Computed values

crystal & space group & case & functional & remark & result \\
\hline
HfO$_2$($\bar{1}$11) (monoclinic, hydroxylated, terminal OH 2.3/nm², bridging OH 2.3/nm²) & - & band of the bend of OH bonded to two Hf (mixed with the Hf-O stretch of OH bonded to two Hf; the 4th highest in wavenumber of 4 such; one mode per cell) at the reacting site after the step O-H* + O-Hf(OH)3* → (O)2Hf(OH)2* + H2O (earlier: HfCl4 binds at O-H and loses Cl as HCl, then H2O replaces the grafted group's Cl with OH, releasing HCl (three times)), cell area 1.3 nm² & rev-vdW-DF2 & such values missed their lab check in r2SCAN+rVV10; the product may have lower forms; less sure, as it couples to atoms that were held & harmonic frequency ω 602 cm-1 \\
CH$_3$NC(CH$_3$)NCH$_2$(a) → CH$_3$NC(CH$_3$)NCH(a) + H(a) on the Al-terminated (100) face of NiAl & - & - & r2SCAN+rVV10//rev-vdW-DF2 & not checked against measurements & reaction energy at infinite separation of the adsorbed species 0.55 eV \\
intermediate of the gas-phase ligand exchange Ir(EtCp)(cod) + AlH3 → IrH(cod) + AlH2(EtCp) & - & singlet, with both the old and the new bonds; cod: 1,5-cyclooctadiene & ωB97X-D3(BJ) & - & Al–C distance (bond formed in the reaction) 1.97 Å; Mayer bond order of the Al–C bond formed in the reaction 1.17 \\
beta-Ga2O3 & C2/m & Zr on Ga's site next to a vacancy of O, on the Ga site with 6 O neighbours at a mean 2.00 Å and the O site with 4 Ga neighbours at a mean 2.01 Å, net spin 1 μB at charge +2 and 0 μB at charge +1, in a metastable form at charge +2 and +1 & HSE06 + one-dimensional multiphonon theory & one charge is never the lowest (negative U); the pair isn't bound at some charges; near or past the s-wave limit, so it only shows fast capture; such values missed their lab check badly, and real capture can be far faster & direct multiphonon electron capture cross-section at 300 K, charge state +2 1.7e-13 cm²; direct multiphonon electron capture cross-section at 150 K, charge state +2 1.4e-13 cm²; direct multiphonon electron capture cross-section at 450 K, charge state +2 2.1e-13 cm²; direct multiphonon electron capture coefficient at 300 K for the defect in charge state +2 3.7e-06 cm³/s; activation energy of the electron capture cross-section near 300 K, charge state +2 0.01 eV \\
HfSiO$_4$ & I4$_1$/amd & palladium substituting for silicon & r2SCAN with HSE06 band edges & less sure for a partly filled d or f shell; the host's gap may be too narrow & transition level ε(−2/−3) measured from the VBM 5.10 eV; transition level ε(−2/−3) measured down from the CBM 2.14 eV \\
A-La$_2$O$_3$ & - & complex of an oxygen-site vacancy and hafnium substituting for lanthanum, charge -2, spin 3/2, on the O site with 4 La at a mean 2.39 Å, about C3v symmetry, nucleus: O with 4 La at 2.35 to 2.42 Å, 2.39 Å from the atom with the most spin, mean of 6 alike & r2SCAN on HSE06 geometries & the ground state is unsure; in a test radical the isotropic part was over 25% off the all-electron value & ¹⁷O Fermi contact term -1.21 MHz; ¹⁷O anisotropic HFCC A$_{aniso}$ (A∥ = A$_{iso}$ + 2A_aniso) -0.72 MHz \\
amorphous In2O3 & - & In atom (bonded to 4 O; 3.99 Å from the defect) at an O vacancy (charge +2; the missing O was bonded to 3 In; nearest metals In at 2.3 Å, In at 2.4 Å, In at 3.3 Å, In at 3.4 Å and In at 4.0 Å) & LAK on r2SCAN geometries & such values missed their lab check, which had only other elements; a learned potential made the glass; includes a lasting rearrangement of the glass & ¹¹⁵In NMR quadrupolar coupling parameter C_Q 258 MHz \\
pyridine adsorbed on fluorinated bixbyite Y2O3(111), with 9.3 F per nm² & - & coverage 0.52 per nm², intact & r2SCAN+rVV10 & one of several forms of this termination & shortest N-Y bond length between adsorbate and surface 2.53 Å \\
one C atom replacing Si in the vicinity of the SiO$_2$/4H-SiC(1$\bar{1}$00) interface & - & interface 1, depth 1.3 Å into a-SiO$_2$, 4 oxygen neighbors & HSE06 hybrid DFT & one site in one model & net spin polarization N↑ − N↓ in charge state +1 1 μB; C–O bond length, the shortest bond of the C atom, in charge state +1 1.284 Å; intrinsic atomic orbital (IAO) partial charge of C in charge state +1 0.81 e; max. Hirshfeld spin per atom (O, q = +1) 0.75 μB \\
wurtzite AlN & P63mc & Zr on Al's site next to a vacancy of Al, charge +1, spin 3/2, about Cs symmetry, nucleus: Al with 4 N at 1.88 to 1.89 Å, 1.89 Å from the atom with the most spin, mean of 2 alike & HSE06 hybrid DFT & the ground state is unsure & e²qQ/h of ²⁷Al 4.10 MHz; η$_{EFG}$ 0.23; site spin magnetisation (Voronoi-cell integration) 0.003 electrons; atomic s spin population ρ$_s$ (PAW sphere) -0.003 electrons; p contribution to the site's PAW-sphere spin magnetisation -0.004 electrons; d-projected spin magnetization within the atom's PAW sphere 0.005 electrons \\
rutile (TiO$_2$) & - & yttrium substituting for titanium, charge 0, spin 1/2, about C1 symmetry, nucleus: Y with 6 O at 2.15 to 2.20 Å, part of the defect, 3.52 Å from the atom with the most spin & r2SCAN on HSE06 geometries & the isotropic part lacks core polarization & isotropic part of the ⁸⁹Y hyperfine tensor 0.39 MHz; Y-89 axial HFCC b (A∥ = a$_{iso}$ + 2b) -0.05 MHz \\
β-Si$_3$N$_4$ (0001) facet functionalized with OH at 6.0/nm² and NH at 6.0/nm² & - & C atom (in C16H40N4Ta, which has no bond to the surface; bonded to N and 3 C) of reacted Ta(NtBu)(NEt2)3 (turned into C16H40N4Ta (with H from the slab, with no bond to the surface)), adsorbate coverage of 0.67 per nm² & HSE06 ΔSCF on r2SCAN+rVV10 geometries & its lab check passed, but had no case like this; the surface is metastable, as it has a lower form; other products may be lower & C 1s binding energy (referenced to the vacuum level of the adsorbate-free surface, calibrated to one measured line) 292.05 eV \\
Ge dangling bond with mixed back-bonding (two Si, one Ge) near SiO$_2$-covered relaxed Si$_{0.25}$Ge$_{0.75}$(001) & - & 1.4 Å into the Si0.25Ge0.75 from interface 1, total charge 0, reaction: Ge• + NH3 → Ge-NH2 + H & LC-ωPBE & one path at one site in one model; the bonds that change differ from those named; the released atom ends up bonded, not free; an end point may not be fully relaxed; the path dips below its start; not checked against measurements & formation energy of the initial state from the neutral dangling bond and gas-phase NH$_3$ 0.48 eV \\
the reaction Ru(cymene)(chd)* + O* → Ru(cyclo[CH2CHCHCHCHCH])(cymene)* + OH* on Ru(0001) precovered with 5.0 O per nm² & - & 1.59 nm² cell, chd: 1,3-cyclohexadiene, cymene: p-cymene & r2SCAN+rVV10//rev-vdW-DF2 & the same calculation in rev-vdW-DF2 missed its lab check on clean surfaces' barriers & energy barrier measured from the isolated adsorbed reactants 1.35 eV \\
substrate-free Hf$_{0.5}$Zr$_{0.5}$O$_2$ film with a thickness of 12 cation layers, cut parallel to the (101) plane of the polar Pca21 crystal & - & P along c, Hf and Zr ordered on alternate planes, 1×2 in-plane supercell, transfer of 1 O²⁻ per 74 Å² from the negative side to the positive side & one-shot HSE06 on r2SCAN+rVV10 orbitals and geometries & not checked against measurements; the bare film is only metastable & per-pair energy of adding charges to the surfaces of the bare film (negative means energetically favourable) -1.830 eV; ionization potential change ΔI compared with the bare slab (bulk valence band top to vacuum level, both faces averaged) -0.08 eV \\
Ge(100)-(2×1), with one Br on each dimer atom & - & etch step (*Ge)2(*GeBr)GeBr + F(g) → (*Ge)2GeBrF + *GeBr• (F• breaking the Ge-Ge dimer bond), 1.28 nm² cell & r2SCAN+rVV10 & not checked against measurements & E(product) − E(separated reactants) -2.80 eV; ΔE$_{rxn}$ (separated reactants → product, most favourable site found) -3.24 eV \\